DFT results

| formula | case | theory | remark | result |
|---|---|---|---|---|
| RuAl(110)/FE-Hf0.5Zr0.5O2(001) (Pca2_1)/RuAl(110) junction at zero bias (short circuit) | 8 cation planes thick, ordered alloy, CsCl-type RuAl strained to fit the film, abrupt single-domain model, polarization counted from cubic fluorite, with 1 O added for each outermost cation at its top interface, polarized toward the top interface, planes counted from the interface that the polarization points away from | r2SCAN+rVV10 | not checked against measurements | DOS at the Fermi level in cation layer 7 0.0030 per eV per cation; DOS at the Fermi level in cation layer 8 0.041 per eV per cation |
| (001)-oriented polar orthorhombic Hf0.5Zr0.5O2 (space group Pca2_1) between short-circuited (110)-oriented molybdenum electrodes | 8 cation planes thick, ordered alloy, bcc Mo strained to fit the film, abrupt single-domain model, polarization counted from cubic fluorite, with Ta in place of the metal of the electrode's first plane at its top interface, polarized toward the top interface, planes counted from the interface that the polarization points away from | r2SCAN+rVV10 | not checked against measurements | DOS at the Fermi level in cation layer 7 0.013 per eV per cation; DOS at the Fermi level in cation layer 8 0.23 per eV per cation |
| (0001)-oriented wurtzite Al0.67Sc0.33N between shorted (110)-oriented molybdenum electrodes | 8 cation planes thick, ordered alloy with zigzag chains of the rarer cation, bcc Mo strained to fit the film, abrupt single-domain model, polarized from bottom to top, with one N vacancy in the layer of cation plane 6 from the bottom, one per 83 Å², neutral cell, planes counted from the interface that the polarization points away from | r2SCAN+rVV10 | not checked against measurements | DOS at the Fermi level in cation layer 7 0.013 per eV per cation; DOS at the Fermi level in cation layer 8 0.060 per eV per cation |
| a shorted capacitor of polar (Pca21) Hf0.5Zr0.5O2 (001) between W(110) electrodes | 8 cation planes thick, ordered alloy, bcc W strained to fit the film, single domain, polarization counted from cubic fluorite, with Sn in place of all the outermost cations at its top interface, polarized toward the top interface, planes counted from the interface that the polarization points away from | r2SCAN+rVV10 | not checked against measurements; an interface reacted | DOS at the Fermi level in cation layer 7 0.017 per eV per cation; DOS at the Fermi level in cation layer 8 0.14 per eV per cation |
| (001)-oriented polar orthorhombic Hf0.5Zr0.5O2 (space group Pca2_1) between short-circuited (0001)-oriented ruthenium electrodes | 8 cation planes thick, ordered alloy, hcp Ru strained to fit the film, abrupt single-domain model, polarization counted from cubic fluorite, polarized from bottom to top, with one O moved from the film's outermost layer into the electrode at the bottom interface, one per 79 Å², neutral cell, planes counted from the interface that the polarization points away from | r2SCAN+rVV10 | not checked against measurements; the electrode is strained by up to 5.9% | DOS at the Fermi level in cation layer 7 0.0061 per eV per cation; DOS at the Fermi level in cation layer 8 0.14 per eV per cation |
| P4mm KNbO3(001) ferroelectric capacitor with LaO-terminated LaNiO3(001) top and bottom electrodes in short circuit | 17 cation planes thick, ending in NbO2, cubic perovskite LaNiO3 strained to fit the film, started as one domain, polarity named as it started, planes counted from the interface that the polarization points away from | r2SCAN+rVV10 | not checked against measurements; the film split into two opposed domains, so its polarization and field are only means | DOS at the Fermi level in cation layer 7 0.30 per eV per cation; DOS at the Fermi level in cation layer 8 0.0055 per eV per cation; DOS at the Fermi level in cation layer 9 0.57 per eV per cation; DOS at the Fermi level in cation layer 10 0.0096 per eV per cation; DOS at the Fermi level in cation layer 11 0.86 per eV per cation; DOS at the Fermi level in cation layer 12 0.011 per eV per cation |
| a shorted capacitor of wurtzite Al0.67Sc0.33N (0001) between Pt(111) electrodes | 8 cation planes thick, ordered alloy with zigzag chains of the rarer cation, fcc Pt strained to fit the film, abrupt single-domain model, polarized from bottom to top, with one added H atom in the bottom electrode, one per 55 Å², neutral cell, planes counted from the interface that the polarization points away from | r2SCAN+rVV10 | not checked against measurements | DOS at the Fermi level in cation layer 7 0.0095 per eV per cation; DOS at the Fermi level in cation layer 8 0.017 per eV per cation |
| a shorted capacitor of wurtzite Al0.67Sc0.33N (0001) between Ti-ended TiN(111) electrodes | 8 cation planes thick, ordered alloy with zigzag chains of the rarer cation, rock-salt TiN strained to fit the film, abrupt single-domain model, with Nb in place of the metal of the electrode's first plane at its top interface, polarized toward the top interface, planes counted from the interface that the polarization points away from | r2SCAN+rVV10 | not checked against measurements; the electrode is strained by up to 5.6% | DOS at the Fermi level in cation layer 7 0.010 per eV per cation; DOS at the Fermi level in cation layer 8 0.034 per eV per cation |
| a shorted capacitor of tetragonal (P4mm) PbZr0.5Ti0.5O3 (001) between Ni(001) electrodes | 17 cation planes thick, ending in PbO, ordered alloy, fcc Ni strained to fit the film, single domain, planes counted from the interface that the polarization points away from | r2SCAN+rVV10 | not checked against measurements; an interface reacted | DOS at the Fermi level in cation layer 7 7.1e-06 per eV per cation; DOS at the Fermi level in cation layer 8 7.1e-07 per eV per cation; DOS at the Fermi level in cation layer 9 9.5e-07 per eV per cation; DOS at the Fermi level in cation layer 10 1e-06 per eV per cation; DOS at the Fermi level in cation layer 11 5.7e-06 per eV per cation; DOS at the Fermi level in cation layer 12 2.3e-05 per eV per cation |